Mg3AgAu12 (P4/mmm, tetragonal) by r2SCAN meta-GGA => states at the Fermi level per eV per atom of its element (Ag 4d) 0.030, states at the Fermi level per eV per atom of its element (Au 5d) 0.088
LaMgPd2Ga2 (P-3m1) by r2SCAN meta-GGA => states at the Fermi level per eV per atom of its element (La 5d) 0.78, states at the Fermi level per eV per atom of its element (La 4f) 0.10, states at the Fermi level per eV per atom of its element (Pd 4d) 0.19, states at the Fermi level per eV per atom of its element (Ga 4s) 0.040, states at the Fermi level per eV per atom of its element (Ga 4p) 0.60
Re6CoPd (P-6m2, hexagonal) by r2SCAN meta-GGA => states at the Fermi level per eV per atom of its element (Re 5d) 0.41, states at the Fermi level per eV per atom of its element (Co 3d) 0.91, states at the Fermi level per eV per atom of its element (Pd 4d) 0.14
La4Bi2O (I4/mmm, tetragonal) by r²SCAN+rVV10 => states at the Fermi level per eV per atom of its element (La 5d) 0.94, states at the Fermi level per eV per atom of its element (La 4f) 0.11, states at the Fermi level per eV per atom of its element (Bi 6s) 0.004, states at the Fermi level per eV per atom of its element (Bi 6p) 0.054, states at the Fermi level per eV per atom of its element (O 2p) 0.026
Sr2MnAlSe5 (Cmc21) by r²SCAN+rVV10 => states at the Fermi level per eV per atom of its element (Sr 4d) 0.090, states at the Fermi level per eV per atom of its element (Mn 3d) 0.72, states at the Fermi level per eV per atom of its element (Al 3p) 0.028, states at the Fermi level per eV per atom of its element (Se 4p) 0.48
Tm3Pt2Ga9 (Immm) by r2SCAN meta-GGA => states at the Fermi level per eV per atom of its element (Tm 5d) 0.49, states at the Fermi level per eV per atom of its element (Pt 5d) 0.16, states at the Fermi level per eV per atom of its element (Ga 4s) 0.035, states at the Fermi level per eV per atom of its element (Ga 4p) 0.16
Rh4Pt3Zn (C2/m, monoclinic) by r2SCAN meta-GGA => states at the Fermi level per eV per atom of its element (Rh 4d) 1.61, states at the Fermi level per eV per atom of its element (Pt 5d) 1.07, states at the Fermi level per eV per atom of its element (Zn 3d) 0.023
MnFeCo2 (P4/mmm, tetragonal) by r2SCAN meta-GGA => states at the Fermi level per eV per atom of its element (Mn 3d) 0.39, states at the Fermi level per eV per atom of its element (Fe 3d) 0.055, states at the Fermi level per eV per atom of its element (Co 3d) 0.30
LaRuPO (P4/nmm) by r2SCAN meta-GGA => states at the Fermi level per eV per atom of its element (La 5d) 0.12, states at the Fermi level per eV per atom of its element (La 4f) 0.026, states at the Fermi level per eV per atom of its element (Ru 4d) 0.62, states at the Fermi level per eV per atom of its element (P 3p) 0.26, states at the Fermi level per eV per atom of its element (O 2p) 0.030
Pd2AuZn9 (P4/mmm) by r2SCAN meta-GGA => states at the Fermi level per eV per atom of its element (Pd 4d) 0.17, states at the Fermi level per eV per atom of its element (Au 5d) 0.050, states at the Fermi level per eV per atom of its element (Zn 3d) 0.006
Hf2ZrPd3 (Cmmm, orthorhombic) by r2SCAN meta-GGA => states at the Fermi level per eV per atom of its element (Hf 5d) 0.97, states at the Fermi level per eV per atom of its element (Zr 4d) 1.70, states at the Fermi level per eV per atom of its element (Pd 4d) 0.27
CaIrSb2 (P4/nmm, tetragonal) by r2SCAN meta-GGA => states at the Fermi level per eV per atom of its element (Ca 3d) 0.29, states at the Fermi level per eV per atom of its element (Ir 5d) 0.35, states at the Fermi level per eV per atom of its element (Sb 5s) 0.024, states at the Fermi level per eV per atom of its element (Sb 5p) 0.35